When Ba$_2$MgBi$_6$ in No. 225 is calculated with r2SCAN+rVV10, the B$_0$ is 40 GPa.
We ran DFT (PBE) on VSiSb in No. 129 and found that its heat of formation is -0.29 eV per atom.